Calculated properties

r²SCAN+D4 predicts that Cd3ZnS4 (R3m) (remark: doubtful: it includes the strain energy of another functional's geometry) has a formation energy of -0.88 eV per atom.